{"compound": "niobium disilicide (NbSi2)", "space_group": "#139", "system": "keeping the MoSi2 lattice", "method": "PBE", "remark": "without LO-TO splitting", "highest phonon wavenumber at q = 0 (without LO–TO splitting) [cm^-1]": 386}
{"compound": "ordered MoS1.75Se0.25", "space_group": "#156", "system": "biaxially strained by -3% in the (0001) plane", "method": "GFN1-xTB (tight binding)", "remark": "doubtful: it relaxed to a cell whose proportions differ from the given one's by over 8%", "E_strained − E_unstrained [meV atom⁻¹]": 19.62, "mean in-plane normal stress in the tension-positive convention [GPa]": -6.083}